DFT results

According to r2SCAN ΔSCF on r2SCAN+rVV10 geometries, an N atom (in C2H6N; bonded to 2 C, and to 2 La of the surface) of the adsorbed product of the step SiMe3(NMe2) → SiMe3* + NMe2* on bare hexagonal La2O3(0001) surface (coverage 0.83 × 10¹⁴ cm⁻²) (remark: not checked against measurements; the product may have lower forms) has a N 1s XPS binding energy shift due to initial-state effects, relative to N attached to 2 C and Si in N-(trimethylsilyl)dimethylamine (TMSDMA) vapor of -0.48 eV. At the r2SCAN level, an In atom (bonded to 6 O at 2.09 to 2.42 Å) in amorphous In-Ga-Zn oxide (In:Ga:Zn = 10:1:1) (defect-free, quenched sample 1) (remark: such values missed their lab check, which had only other elements; a learned potential made the glass) shows a C_Q(¹¹⁵In) of 115 MHz and a ηQ of 0.60. According to r2SCAN+rVV10, initially unpassivated aluminum (110) surface with bromine adsorbed to an areal density of 17.8 atoms/nm² (0.90 nm² surface cell) (remark: a rebuilt layer, which a real surface needn't reach) has a total number of ruptured back bonds in the cell of 26. At the r2SCAN molecular dynamics level, the recoil ejection of F from the surface of H-passivated Si(100)-2×1 (one H on every dimer atom) after H-to-F exchange at an areal density of 0.8 nm⁻² (6.766 eV F recoil perpendicular to and away from the surface, outermost site, 1 F–Si surface bond, cell area 1.18 nm², 0 K, one run) shows a potential energy gain after 6.78 fs of 1.53 eV, a potential energy gain after 14.87 fs of 3.15 eV, a potential energy gain after 23.87 fs of 4.23 eV, a potential energy gain after 35.87 fs of 5.06 eV, a potential energy gain after 49.37 fs of 5.51 eV and a potential energy gain after 65.87 fs of 5.60 eV. According to binary-encounter-Bethe (BEB) theory on Hartree-Fock orbitals with an ωB97M-V threshold, gaseous CrH (name: chromium monohydride) (remark: not checked against measurements; Hartree-Fock's electronic state may differ from DFT's) has a total electron-impact ionization cross section at 8 eV of 0.0659 Å², a total electron-impact ionization cross section at 10 eV of 0.368 Å², a total electron-impact ionization cross section at 12 eV of 0.894 Å², a total electron-impact ionization cross section at 15 eV of 1.70 Å², a total electron-impact ionization cross section at 20 eV of 2.78 Å² and a total electron-impact ionization cross section at 30 eV of 3.92 Å². According to ωB97X-D3(BJ), gaseous Ca(O2CH)⁺ (singlet, cation of: (formato)calcium) has a center–ligand internuclear distance R(Ca–O) of 2.166 Å and an O–Ca–O angle of 61 degrees. According to LAK on r2SCAN geometries, an O atom (neighbours Ga at 1.85 Å (which has 4 O), Ga at 1.90 Å (3 O), Ga at 1.96 Å (5 O); 3.2 Å from the defect) at an O vacancy holding one H (charge 0; as H on metal; the missing O was bonded to 1 In and 3 Ga; nearest metals Ga at 1.9 Å, Ga at 2.1 Å, In at 2.3 Å, Ga at 2.3 Å and In at 3.5 Å) in amorphous indium gallium oxide with an atomic In:Ga ratio of 1:5 (remark: not checked against measurements; a learned potential made the glass; it may ionize in a larger cell; this form is never the stable one in HSE06) has a ¹⁷O isotropic hyperfine coupling constant of -108 MHz, a ¹⁷O HFC tensor principal value of least magnitude of -99.0 MHz, an intermediate-magnitude principal component of the oxygen-17 hyperfine interaction of -99.0 MHz and a ¹⁷O hyperfine principal value (largest in magnitude) of -125 MHz. According to RPBE//r2SCAN+rVV10, the reaction Hf(hfac)* + Cl* + Hhfac(g) → Hf(hfac)2* + HCl(g) at a top Hf atom (originally bonded to 4 O and 3 Cl) on chlorinated m-HfO2(-111) with 9.2 Cl/nm² (1.31 nm² surface cell) (remark: not checked against measurements; includes the strain of a crowded layer; may include a rearrangement of the surface) has a ligand-uptake reaction energy of 0.99 eV.